According to r²SCAN, CaAu2GaAl (No. 119) has a V/N of 20.3 Å³/atom.